First-principles data

Formula  Symmetry  System  Functional  Remark  Result
a shorted capacitor of polar (Pca21) Hf0.5Zr0.5O2 (001) between Ta-ended TaN(111) electrodes  -  6 cation planes thick, ordered alloy, rock-salt TaN strained to fit the film, abrupt single-domain model, polarization counted from cubic fluorite  r2SCAN+rVV10  not checked against measurements; the film is so thin that its interfaces distort its middle; an electrode reconstructed  zero-field surface-normal polarization of the local structure at mid-thickness (cubic fluorite taken as P = 0) 63.1 μC/cm2; D at the film center 65.2 μC/cm2; perpendicular strain ε⊥ at the centre of the film, measured from bulk with the same in-plane lattice -0.7 %
clean Ru(0001) surface  -  reaction Ru(EtCp)(NC4H4) → Ru(EtCp)* + NC4H4* (Ru(EtCp)(NC4H4) = (ethylcyclopentadienyl)(pyrrolyl)ruthenium) at a full inhibitor layer of butanethiol (bound by BuSH → C4H9S* + ½ H2; 5.7 per nm²), less one molecule per cell,, 1.57 nm² surface unit cell, gas-phase pressure of 10 Pa  transition-state theory on r2SCAN+rVV10  not checked against measurements; an unconfirmed saddle; the inhibitors move aside, over an unknown barrier; the top may be a constrained point on the way into the layer; with estimated vibrations  common logarithm of the net per-site reaction rate in s⁻¹ at 150 °C, competition from other reactions ignored -25.7; common logarithm of the net per-site reaction rate in s⁻¹ at 250 °C, competition from other reactions ignored -21.0; common logarithm of the net per-site reaction rate in s⁻¹ at 350 °C, competition from other reactions ignored -17.9
Au_5 on Si(111):CH₃, one CH₃ per outermost Si atom  -  most favorable adsorption geometry found, cluster unreacted with the surface  PBEsol  the same calculation in r2SCAN+rVV10 missed its lab check; a larger cell may hold a lower, longer shape  excess energy per atom relative to the bulk metal 1.67 eV; binding energy per atom relative to free atoms (positive = bound) 2.06 eV; energy required to break up into separate 3- and 2-atom clusters on the surface 1.88 eV
wurtzite OZn  -  N_O defect, net magnetization 1 μB (q = 0), 0 μB (q = -1)  HSE06  this level is far from its measurements; from an extrapolated curve; such barriers missed their lab check, and real ones can be far lower  classical thermal barrier for hole capture from the 1D configuration-coordinate model, starting charge state -1 0.22 eV
cubic NZr  Fm3̄m  under (111)[112̄] shear, all other stress components relaxed  PBEsol  not checked against measurements; in r2SCAN an instability sets in before the peak  engineering shear strain γ at the ideal shear strength 45.5 %
hexagonal B₂Ti  P6/mmm  O bound to the B vacancy  PBEsol on rescaled r2SCAN geometries  not checked against measurements  log₁₀ cv for 50% O trapping at 100 °C (cv in vacancies per host atom) -46.2; log₁₀ cv for 50% O trapping at 400 °C (cv in vacancies per host atom) -25.9; log₁₀ cv for 50% O trapping at 800 °C (cv in vacancies per host atom) -16.6
cleavage of free C₂F₅I⁺ into CF₂I and CF₃ with the charge remaining on CF₂I  -  parent molecule: pentafluoroiodoethane  ωB97M-V//ωB97X-D3(BJ)  not checked against measurements  fragmentation energy at 0 K 1.83 eV
hydroxylated α-cristobalite SiO₂(101) (4.9 OH/nm², single silanols)  -  etch step (*CH2)SiF2(CH3) + HCl(g) → *CH3 + SiClF2(CH3)(g) (HCl breaking the last Si-C back bond), 1.63 nm² slab model  HSE06-D3(BJ)//r2SCAN+rVV10 with a ωB97M-V cluster correction  not checked against measurements  E_ads of the reactant (negative if bound) -0.45 eV; reaction energy from separated reactants to separated products -0.54 eV; final-state energy relative to the separated reactants (products still adsorbed) -1.00 eV; desorption energy of the gas-phase product 0.46 eV
AlH3(N(CH3)3) adsorbed on Al-terminated θ-CuAl2(001) precovered with 1.1 acac per nm²  -  1.83 nm² cell, acac: acetylacetonate  rev-vdW-DF2  this method missed its lab check on clean surfaces; the clean surface's cell may differ in width  change in E_ads with respect to the pristine surface (positive = less strongly bound) 0.10 eV
amorphous Si3N4 with 4.3 NH2 and 4.3 NH per nm²  -  surface Si atom (bonded to 3 N, and to O of the adsorbate; 2.2 Å below the adsorbate-free surface's top heavy atom) beside reacted MeCHO (inserted into a surface Si-N bond), coverage 0.86 per nm²  r2SCAN+rVV10  one small patch, and a learned potential made the glass; the surface is metastable, as it has a lower form; other products may be lower  minimum Si–N bond length 1.70 Å; largest bonded Si–N distance 1.73 Å; surface–adsorbate Si–O bond length 1.67 Å
Al–Cr pair (neutral atoms, isolated)  -  lowest-energy electronic state found  scalar-relativistic r2SCAN  -  HOMO eigenvalue at an interatomic distance of 0.45 Å -4.60 eV; HOMO eigenvalue at an interatomic distance of 0.5 Å -5.04 eV; HOMO eigenvalue at an interatomic distance of 0.6 Å -5.31 eV; HOMO eigenvalue at an interatomic distance of 0.7 Å -4.48 eV; HOMO eigenvalue at an interatomic distance of 0.8 Å -3.67 eV; HOMO eigenvalue at an interatomic distance of 0.9 Å -3.44 eV
amorphous indium gallium zinc oxide with an atomic ratio of In:Ga:Zn = 10:1:1  -  O atom (neighbours Zn at 2.02 Å (which has 4 O), In at 2.15 Å (5 O), In at 2.17 Å (5 O), In at 2.22 Å (6 O); H at 2.26 Å; 2.26 Å from the defect) at interstitial H (charge -1; as H on metal; nearest metals In at 1.7 Å, In at 2.2 Å, Zn at 2.3 Å, Zn at 3.4 Å and In at 3.5 Å)  r2SCAN ΔSCF  not checked against measurements; a learned potential made the glass; usually not the lowest form at this charge; includes a lasting rearrangement of the glass; without the cell's charged background, about 0.2 eV higher per unit of positive charge  O 1s chemical shift in binding energy, referenced to the average of all O sites in the defect-free film 0.49 eV
diamond-cubic Ge  -  B_Ge defect, defect charge -1, concentration 1e20 cm⁻³, carrier-phonon scattering not included  PBEsol (partly with r2SCAN force constants) + T-matrix and Boltzmann transport  the same calculation in r2SCAN missed its lab check on dopants that give free carriers; from a small supercell, whose images affect the defect strongly; the host's gap nearly or wholly closes in this functional  mean inverse phonon lifetime at 0.5 THz from the defect mass difference alone 0.0098 ns⁻¹; mean inverse phonon lifetime at 1 THz from the defect mass difference alone 0.16 ns⁻¹; mean inverse phonon lifetime at 1.5 THz from the defect mass difference alone 1.1 ns⁻¹; mean inverse phonon lifetime at 2 THz from the defect mass difference alone 6.1 ns⁻¹; mean inverse phonon lifetime at 3 THz from the defect mass difference alone 32 ns⁻¹; mean inverse phonon lifetime at 4 THz from the defect mass difference alone 8.5 ns⁻¹
AlH₃I(ads) → AlH₂I(ads) + H(ads) on the Cu(111) surface  -  -  rev-vdW-DF2  this method missed its lab check; a bond is so stretched that an adsorbate may be little more than its pieces; the path may not begin at the reactant's pose; the saddle is mainly another motion than the bond's breaking  forward activation barrier from the adsorbed reactant 0.04 eV
CoSi₂(110) slab with Co/Si termination and a NO adsorbate layer  -  lateral cell area: 1.21 nm²  harmonic free energies on RPBE//rev-vdW-DF2  not checked against measurements; rough, and ignores reactions  coverage in equilibrium with 10 Pa of NO at 200 °C 6.6 per nm²; coverage in equilibrium with 10 Pa of NO at 300 °C 6.6 per nm²; coverage in equilibrium with 10 Pa of NO at 400 °C 3.3 per nm²
amorphous indium gallium zinc oxide with an atomic ratio of In:Ga:Zn = 1:1:2  -  O atom (bonded to 2 In, 1 Ga and 1 Zn; 2.68 Å from the defect) at interstitial H (charge +1; as a hydroxyl; nearest metals Ga at 2.3 Å, Zn at 2.4 Å, Zn at 2.5 Å, Zn at 2.6 Å and In at 3.1 Å)  r2SCAN  not checked against measurements; a learned potential made the glass; without the cell's charged background, about 0.2 eV higher per unit of positive charge; with the core hole its sign may differ  initial-state ΔBE(O 1s) vs. the O mean in the defect-free film 0.16 eV; initial-state ΔBE(O 1s) vs. the same atom without the defect 0.08 eV
a-InGaZnO₄ obtained at a quenching rate of 3 K ps⁻¹  -  O atom (bonded to 2 In and 1 Zn at 1.86 to 2.09 Å), defect-free quenched configuration #1  HSE06 on r2SCAN geometries  such values missed their lab check; a learned potential made the glass  ¹⁷O quadrupole coupling constant (C_Q) 5.35 MHz
orthorhombic Ni₂Si  Pnma  hop of a host Ni atom into an adjacent Ni vacancy, Ni(4c) → Ni(4c), d = 2.54 Å, jump vector (-0.29, -0.5, 0.15) in units of a, b, c, nearest neighbor Si at 2.32 Å from the initial site and 2.29 Å from the final site  RPBE + a wind-force scattering model  the same calculation in r2SCAN missed its lab check; its sign is often wrong in transition metals  electron-wind coefficient K = Z*_wind ρ for current along the jump (negative for a push along the electron flow) -138 uOhm cm
amorphous indium gallium zinc oxide with an atomic ratio of In:Ga:Zn = 1:3:2  -  In atom (bonded to 5 O; 3.31 Å from the defect) at an O vacancy holding two H (charge +2; as one H on metal and a hydroxyl; the missing O was bonded to 2 In, 1 Ga and 1 Zn; nearest metals Ga at 1.7 Å, In at 2.2 Å, Zn at 2.6 Å, In at 2.7 Å and Ga at 3.7 Å)  r2SCAN  such values missed their lab check, which had only other elements; a learned potential made the glass; the sign means little, as η is near 1  quadrupole coupling constant C_Q of ¹¹⁵In 205 MHz; EFG tensor asymmetry 0.97
amorphous HfO2 with 6.7 OH per nm²  -  reaction O-H* + Ru(EtCp)2 → O-Ru(EtCp)* + EtCpH (Ru(EtCp)2 = bis(ethylcyclopentadienyl)ruthenium) at a full inhibitor layer of acetic acid (bound by AcOH + OH* → C2H3O2* + H2O; 6.7 per nm²), less one molecule per cell,, 1.19 nm² cell, gas at 10 Pa  transition-state theory on rev-vdW-DF2//r2SCAN+rVV10  not checked against measurements; a surface atom is drawn up, over an unknown barrier; an unconfirmed saddle; one patch of a glass that a learned potential made; other bonds change too; with estimated vibrations  common logarithm of the rate coefficient for the reverse process (per second) at 250 °C 8.0
AsH₃/MgO(100), clean surface  -  not dissociated, surface concentration 0.71E14 cm-2  HSE06-D3//r2SCAN+rVV10  not checked against measurements  E_ads (negative for stable adsorption) -0.49 eV
gas-phase reaction e + SiOCl(OH) → OH⁺ + SiOCl + 2e  -  -  B2GP-PLYP-D3(BJ)//ωB97X-D3(BJ)  not checked against measurements  0 K thermochemical limit for the reaction 18.13 eV
H₂O₂ on an otherwise clean Ti(0001) surface  -  coverage 0.84 per nm², reacted: split into 2 × OH (on Ti), 1 O-O bond opened  RPBE  the slab's magnetism is unchecked  shortest O_ads–Ti_surf bond distance 2.11 Å
Ti(NH₃)I₃* → Ti(NH₃)I₂* + I* on N/Ti-terminated TiN(100)  -  -  RPBE//rev-vdW-DF2  -  forward activation barrier from the adsorbed reactant 0.41 eV
Mg-doped monoclinic Hf₀.₅Zr₀.₅O₂ (P21/c) with Mg on 3.12% of cation sites and charge-compensating vacancies on 1.56% of O sites  -  film constrained in plane to the (111) net of the polar phase, biaxially strained by +2%, own lowest-energy orientation, alloy modeled by one Zr₁₆Hf₁₅MgO₆₃ SQS  PBEsol  not checked against measurements  ΔE relative to the polar Pca2_1 film -18.4 meV per formula unit
gaseous La(OH)3  -  -  PBE0-D3(BJ)  -  La-L bond length (L bound through O) 2.148 Å; q(La) of the central atom, IAO 1.33 e; net Bader charge on the La center 2.22 e
Pca21-phase ZrO₂ doped with 12.5% La and 6.25% Ge (cation-site basis) and containing 3.12% compensating O vacancies (O-site basis)  -  fully relaxed, single Zr₂₆La₄Ge₂O₆₂ SQS  r2SCAN+rVV10  the polar phase is strongly distorted; a more distorted form of the stress-free polar phase is lower  tr(ε^S)/3 (static, relative) 26.8; static relative permittivity εr along the long axis a at constant strain 22.4; ε22^S (static) 27.8; clamped static relative permittivity along the polar axis c 30.2
BCl₃(ads) → BCl₂(ads) + Cl(ads) on the Ir(111) surface  -  -  rev-vdW-DF2  this method missed its lab check  forward activation barrier from the adsorbed reactant 0.10 eV; transition-state energy relative to the gas-phase reactant -1.15 eV
gas-phase dissociative electron attachment e⁻ + AsPhCl2 → AsCl2 + Ph⁻  -  -  r2SCAN-D4//ωB97X-D3(BJ)  not checked against measurements  0 K thermochemical limit for the reaction 2.00 eV
the reaction ring-C6* → chain-C6* on Si-terminated PtSi(011) (axes b < a < c)  -  chain-C6: a chain of bare carbon atoms, ring-C6: a ring of bare carbon atoms  r2SCAN+rVV10//rev-vdW-DF2  the same calculation in rev-vdW-DF2 missed its lab check; the surface itself rearranges  forward activation barrier from the adsorbed reactant 0.34 eV
gaseous GaBrI  -  name: bromoiodogallium  PBE0-D3(BJ)//ωB97X-D3(BJ)  not checked against measurements; probably a little low, as the bonds to iodine come out too short  vertical electron affinity 2.38 eV; vertical detachment energy (VDE) of the anion 3.43 eV
bare TiN(100) versus amorphous SiO₂ with 4.1 OH per nm²  -  initial uptake of W(CO)6 after the inhibitor butanethiol (100 Pa; a layer with a one-molecule gap in each cell wherever it stays), precursor pressure at the surface 10 Pa  transition-state theory on r2SCAN+rVV10 (no better than guessing on published processes)  this method missed its lab check on sticking probabilities; first steps on ideal surfaces, not a film's selectivity; one patch of a glass that a learned potential made; the slab has a lower form; this approach missed its lab check on selectivity; uptake on TiN(100) may be too high  log10 of the uptake rate on TiN(100) over that on SiO₂ at 150 °C -22.0; log10 of the uptake rate on TiN(100) over that on SiO₂ at 250 °C -18.2